SiHCl$_2$(ads) → SiHCl(ads) + Cl(ads) on the Cu(111) surface; harmonic transition-state theory on optB88-vdW//rev-vdW-DF2 (remark: the same calculation in rev-vdW-DF2 missed its lab check on barriers); log10 k$_{fwd}$ (s⁻¹) at 200 °C 10.2; log10 k$_{fwd}$ (s⁻¹) at 300 °C 10.7; log10 k$_{fwd}$ (s⁻¹) at 400 °C 11.1; base-10 logarithm of the per-site reverse rate constant in s⁻¹ at 300 °C and unit coverages 10.6
cubic RuSi (#221), isolated 0.44 nm thick (100) slab, 3 atomic layers, both faces Si-terminated, 300 K, current along [010], by projection on atomic spheres; r2SCAN; layer-resolved ballistic conductance fraction (layer 1 from the top, Si plane) 26.0 %; layer-resolved ballistic conductance fraction (layer 2 from the top, Ru plane) 48.0 %
bare molybdenum(110), Mo(CO)6 adsorbed on a full inhibitor layer of methanesulfonic acid (bound by MeSO3H → CH3SO3* + ½ H2; 5.9 per nm²), less one molecule per cell,, 1.54 nm² cell, gas at 10 Pa; transition-state theory on rev-vdW-DF2//r2SCAN+rVV10 (remark: not checked against measurements; the reference layer relaxed to a lower form; with estimated vibrations); common logarithm of the fraction of sites occupied by the intact molecule at equilibrium at 250 °C, disregarding reactions -9.6
zinc-blende GeSi (#216), silicon self-interstitial ($\mathrm{Si_{i}}$), an ordered alloy, net spin 0 μB at charge +2 and 1 μB at charge +1; HISS + one-dimensional multiphonon theory with HSE06 coupling (remark: it has rearranged away from the named sites; one charge is never the lowest (negative U); one vibration describes it poorly; such values missed their lab check badly, and real capture can be far faster); hole-capture cross section of the +1 charge state at 300 K, direct multiphonon process 1.7e-16 cm²
cubic Rh (#225), Rh-site Cd at the energy barrier top for 1/6[11$\bar{2}$] shear on (111); r2SCAN; Bader charge on Cd at the site closest to the fault plane 0.45 e; nearest-neighbour distance of Cd at the site closest to the fault plane 2.692 Å; Bader charge of Cd far from the fault 0.46 e; shortest interatomic distance to Cd at a site far from the fault 2.732 Å; relaxation volume at a bulk-like site far from the fault plane 4.7 Å^3
hydrolytic Si–N scission mediated by aqueous H$_2$SO$_4$ in a Si(NHSiH$_3$)$_3$-NH$_2$ cluster representing silicon nitride, 3 further explicit waters, etchant at 1 mol/L, its parts already together, associative path; PBE0-D3(BJ)/SMD//B3LYP-D4 (remark: this method missed its lab check; the change with temperature is unreliable; ωB97M-V's Si-N barriers are far below those from measured etch rates); log10 of the pseudo-first-order Eyring rate constant per bond in s⁻¹ at 80 °C and 1 mol/L preassociated etchant 6.3; log10 of the pseudo-first-order Eyring rate constant per bond in s⁻¹ at 160 °C and 1 mol/L preassociated etchant 7.2
aqueous conversion of [CoBr(H2O)5]⁺ (octahedral, quartet) to [CoBr(H2O)4]⁺ (trigonal bipyramidal, quartet), balanced by liquid water; PBE0-D3(BJ)/SMD//B3LYP-D4 with no outer waters (remark: not checked against measurements); standard Gibbs free energy change at 25 °C 6.8 kJ mol⁻¹
amorphous-phase Ga$_2$O$_3$, O atom (of a hydroxyl; neighbours Ga at 1.84 Å (which has 4 O), Ga at 1.87 Å (5 O); H at 1.006 Å; 1.01 Å from the defect) at interstitial H (charge +1; as a hydroxyl; nearest metals Ga at 2.3 Å, Ga at 2.4 Å, Ga at 2.4 Å, Ga at 2.8 Å and Ga at 3.0 Å), 1 eV broadening, energy scale calibrated to ZnO's measured peak; r2SCAN with a full core hole (remark: such values missed their lab check; a learned potential made the glass); photon energy at which the O K-edge absorption cross section first reaches 0.25 Mb 534.29 eV; spectral centroid E$_c$ of the oxygen K-edge absorption in the range 528 to 548 eV 540.04 eV; O K-edge XANES peak energy (peak 1 of 2) 537.5 eV; energy of the 2nd of 2 peaks in the O K-edge XANES 540.3 eV
4H-CSi (#186), carbon–oxygen complex ($\mathrm{C_{Si}}$–$\mathrm{O_{C}}$), 4H polytype, charge +2, Cs symmetry, local vibrational mode: the 2nd highest of 2; RPBE at r2SCAN's lattice (remark: may lie within the host's longitudinal optical band); harmonic frequency 1017 1/cm
hexagonal AlNTi$_2$ (#194), copper replacing titanium ($\mathrm{Cu_{Ti}}$); r2SCAN (remark: not checked against measurements); dissolution energy of Cu with elemental bulk Cu and Ti as reference states 3.01 eV
neutral complex [MoOF(OH)$_2$(H$_2$O)$_2$] in water, distorted octahedral, doublet; ωB97M-V/SMD//B3LYP-D4 with no outer waters; Mo partial atomic charge (IAO) 1.83 e; intrinsic atomic orbital (IAO) partial charge of the F ligand -0.63 e; average IAO charge per hydroxide ligand -0.46 e; average intrinsic atomic orbital (IAO) charge per coordinated water molecule 0.14 e; intrinsic atomic orbital (IAO) partial charge of the oxo ligand -0.58 e; intrinsic atomic orbital (IAO) charge of the most positive hydrogen 0.444 e
B-Ta2O5 (C2/c), Si on O's site, on the 4e site with 2 Ta neighbours at a mean 1.91 Å; r2SCAN with HSE06 band edges (remark: a lower state may be missing; a further charge may be stable); q$_{max}$ (stable charge states) 6 e
CHF$_2$(ads) → CF$_2$(ads) + H(ads) on the Ir(211) surface; harmonic transition-state theory on optB88-vdW//rev-vdW-DF2 (remark: the same calculation in rev-vdW-DF2 missed its lab check on barriers; the saddle is mainly another motion than the bond's breaking); log10 k$_{fwd}$ (s⁻¹) at 200 °C 10.1; log10 k$_{fwd}$ (s⁻¹) at 300 °C 10.5; log10 k$_{fwd}$ (s⁻¹) at 400 °C 10.8; base-10 logarithm of the per-site reverse rate constant in s⁻¹ at 300 °C and unit coverages 3.9
O at the coincidence interface of Rh(111) with O-terminated α-quartz SiO2(0001), most stable interstitial site, one solute atom per 0.81 nm², matched at 13:4 surface cells, rotated by 13.9°, SiO2 strained by -1.5% and -1.5%; r2SCAN (remark: not checked against measurements; an idealized interface, with no sites tried inside the SiO2); segregation energy from interstitial solution in bulk rhodium (negative when the solute is bound) -2.04 eV
hexacoordinate site on the (100) face of ScF$_3$, reaction Sc* + 3 F* + 3 Sn(acac)2(g) → Sc vacancy + Sc(acac)3(g) + 3 SnF(acac)(g) at a top Sc atom (originally bonded to 6 F), 1.62 nm² cell; RPBE//r2SCAN+rVV10 (remark: r2SCAN+rVV10 missed its lab check on which materials etch; includes a rearrangement of the surface; the vacancy's form may be peculiar to r2SCAN+rVV10); ΔE$_{rxn}$ per atom removed (overall reaction) 2.11 eV
oxidation of the Ge–Te bond in the GeTe cluster model GeH$_2$(OH)-TeGeH$_3$ by H$_2$O$_2$ in aqueous solution, 3 further explicit waters, etchant at 1 mol/L, multistep oxidation; LC-ωPBE-D3(BJ)/SMD//B3LYP-D4 (remark: this method missed its lab check; in ωB97M-V/SMD it lies below a neighboring minimum, so is no barrier from that side); relative Gibbs energy of TS2 (2 H transfers, 25 °C, separated reactants = 0) -112.8 kJ mol⁻¹
SiMe3(NEt2) adsorbed on α-cristobalite SiO2(101) with 4.9 single silanols per nm², coverage 0.61 per nm², intact; HSE06-D3//r2SCAN+rVV10 (remark: the same calculation in r2SCAN+rVV10 missed its lab check); adsorption energy, negative when adsorption is favourable -1.03 eV
Ru(hfac)2(CO)2 adsorbed on Ru(0001), hfac: hexafluoroacetylacetonate; optB88-vdW//rev-vdW-DF2 (remark: the same calculation in rev-vdW-DF2 missed its lab check); surface binding energy of the adsorbate, E$_b$ (negative if bound) -3.48 eV; E$_{form}$ (ref. Ru(s), CH$_4$(g), H$_2$O(g), HF(g), H$_2$(g)) 18.70 eV
monoclinic HfO$_4$Zr (#7), hafnium vacancy ($\mathrm{V_{Hf}}$), polar orthorhombic phase, Hf and Zr in alternate (001) planes, charge -2, atom: O with 1 O at 1.48 Å and 1 Zr at 2.13 Å, 1.7 Å from the defect; r2SCAN; ground-state q$_{Bader}$(O) -0.63 e; change in O Bader charge relative to the perfect crystal 0.69 e
O vacancy with added 2 F near the interface of Al2O3 on GaN(0001), 0.8 Å into the amorphous Al2O3 from interface 1, the Ga face, (0001), of GaN against Al2O3; HSE06 (remark: one site in one model); net spin moment, q = 0 0.00 μ_B
N replacing O in the TiN(001) / a-HfO$_2$ / TiN(001) stack with 5.2 O atoms per nm² in excess, 9.5 Å from the electrode's outer plane at interface 1, in the amorphous HfO2, at a site bonded to 4 Hf, 8.6×10¹³ per cm²; HSE06 (remark: one site in one model; includes a wider rearrangement of the stack; not checked against measurements); E^f at E$_F$ of the metal electrode, vs. N$_2$ and O$_2$ molecules 4.42 eV
M-phase (P21/c) HfO$_2$ ($\bar{1}$11) film with 5 layers of metal ions and vacuum on both sides, with 1 HCl taken up on each face per 44 Å² cell; r2SCAN+rVV10 (remark: not checked against measurements); mean effective coordination number CN_eff for cation plane 1 from the top surface and its counterpart from the bottom surface 6.3; mean effective coordination number CN_eff for cation plane 2 from the top surface and its counterpart from the bottom surface 6.8; mean effective coordination number CN_eff for cation plane 3 from the top surface and its counterpart from the bottom surface 6.8
interstitial As at the Σ5 (210)[001] symmetric tilt grain boundary in diamond-cubic Si, most stable interstitial site, charge 0, one solute atom per 0.99 nm²; r2SCAN (remark: not checked against measurements); segregation energy from interstitial solution in bulk silicon (negative when the solute is bound) -1.78 eV
the aqueous equilibrium [Cd(H2O)7]²⁺ + H3SiO4⁻ ⇌ [Cd(H3SiO4)(H2O)5]⁺ + 2 H2O, ligand, in any protonation state: silicate; r2SCAN-D4/SMD//B3LYP-D4 with no outer waters (remark: the same calculation in ωB97M-V/SMD missed its lab check; the method's mean absolute error on like measurements is 8.8 log units); log₁₀ K$_{bind}$ (25 °C) 9.4
gas-phase oxygen atom transfer reaction RhCl(PF3) + N2O → RhOCl(PF3) + N2; transition-state theory with Eckart tunneling on ωB97M-V//ωB97X-D3(BJ) (remark: this method missed its lab check on rates); log10 k at 100 °C (high-pressure limit, k in cm³ molecule⁻¹ s⁻¹) -24.3; log10 k at 200 °C (high-pressure limit, k in cm³ molecule⁻¹ s⁻¹) -22.0; log10 k at 300 °C (high-pressure limit, k in cm³ molecule⁻¹ s⁻¹) -20.4; log10 k at 400 °C (high-pressure limit, k in cm³ molecule⁻¹ s⁻¹) -19.3
the gas-phase dissociative electron attachment e⁻ + Cu(NMe2) → Cu + NMe2⁻; ωB97M-V//ωB97X-D3(BJ) (remark: not checked against measurements); thermochemical threshold E$_{th}$(0 K) 1.40 eV
tetragonal P$_2$Rh$_3$ (#115), r2SCAN structure; LAK (remark: the lattice has imaginary phonons at 295 K in one or more functionals); average Fermi velocity 4.41 ×10⁵ m/s
gas-phase electron-impact dissociative ionization e + GeFBr$_2$ → GeFBr⁺ + Br + 2e; CCSD(T)//ωB97X-D3(BJ) (remark: not checked against measurements); thermochemical threshold E$_{th}$(0 K) 11.66 eV
cristobalite-like GeSe2 (I-42d), interstitial Si; r2SCAN+rVV10 (remark: the spin is unsure; a lower state may be missing); unpaired-spin count for q = +2 0.0; unpaired-spin count for q = +1 1; unpaired-spin count for q = 0 0.0; unpaired-spin count for q = -1 1; unpaired-spin count for q = -2 0.0; local magnetic moment on the Si atom in charge state +1, within its PAW sphere 0.02 μ_B
cubic GaP, phosphorus-on-gallium antisite defect ($\mathrm{P_{Ga}}$), charge +2, atom: Ga with 4 P at 2.34 to 2.44 Å, 3.9 Å from the defect; HSE06 ΔSCF on r2SCAN geometries (remark: such values missed their lab check, which had only other elements); binding-energy shift of the Ga 2p photoemission peak from its position in the defect-free material 0.67 eV
clean (100)-oriented TiN surface, surface Ti atom (bonded to H and 5 N; 0.1 Å above the adsorbate-free surface's top heavy atom) beside reacted HBr (split into Br (on Ti) and H (on Ti)), coverage 0.86 per nm²; RPBE ΔSCF on r2SCAN+rVV10 geometries (remark: its lab check passed, but had no case like this; other products may be lower); Ti 2p3/2 BE shift from the substrate signal 0.19 eV
isolated neutral Cd–Os diatomic system, lowest electronic state found, relative to the separate atoms; scalar-relativistic ωB97M-V (remark: not checked against measurements); interatomic potential at 0.9 Å 439.9 eV; interatomic potential at 1 Å 273.9 eV